Calculations on a surface Ti atom (bonded to 5 N, and to N of the adsorbate; level with the adsorbate-free surface's top heavy atom; one of 2 alike) beside the adsorbed product of the step SiH(NMe2)3 → SiH(NMe2)2* + NMe2* on clean TiN(100) surface (surface coverage 0.86 nm⁻²) with r2SCAN ΔSCF on r2SCAN+rVV10 geometries (remark: its lab check passed, but had no case like this; the program warned about the relaxation's electronic state; the product may have lower forms) yield a core-level Ti 2p3/2 binding-energy shift (relative to the substrate's own line) of 0.26 eV, an initial-state part of the Ti 2p3/2 shift (relative to the substrate's own line) of 0.35 eV and a final-state (screening) part of the Ti 2p3/2 shift (relative to the substrate's own line) of -0.09 eV.
With r2SCAN + Landauer transport, we obtain for Ru-site P in the Σ5 (210)/[001] symmetric tilt GB of RuAl with the CsCl structure (solute coverage of 0.84 nm⁻²) (remark: this method missed its lab check on pure metals' clean boundaries; may not be converged) a specific resistance added to the clean boundary's of 0.88 fΩ m², a specific resistance of 2.68 fΩ m², a mean electron reflection probability of 78.2 % and a Landauer conductance per area of 0.2915 ×10¹⁵ S/m².